hybrid DFT (HSE06) predicts that cubic barium hexafluorosilicate in F-43m, cubic has a calculated band gap of 10.1 eV.
r²SCAN+U gives Cu2NiCl6 in C2/m a largest atomic moment of 1.67 μB, a magnetisation of 0.00 T and a lead of parallel spins over the best other order of -1 meV per magnetic atom.